tetragonal NiMnN2 [I-42d] was studied in DFT-HSE06, where its DOS within ~0.2 eV of E_F equals 0.622 states/eV per atom.
Gallium-site lead (PbGa) in tetragonal GaZn3Ca [I4mm] (site fraction 1/5) was studied in MS0, where its DOS within ~0.4 eV of E_F equals 0.371 states/eV per atom.
CaLaCuGa [F-43m] was studied in DFT-PBEsol, where its c44 equals 33.60 GPa, its Poisson's ratio from the Hill-averaged bulk and shear moduli equals 0.287, its isotropic aggregate V_P equals 3.999 km/s, its isotropic aggregate V_S equals 2.184 km/s and its θ_D from elastic constants equals 253.1 K.
A (0 0 1) slab of tetragonal Pd2Ti [I4/mmm] (thickness t = 17.2 Å) was studied in BEEF-vdW (remark: doubtful: it includes the strain energy of another functional's geometry), where its surface energy γ equals 1.52 J m-2.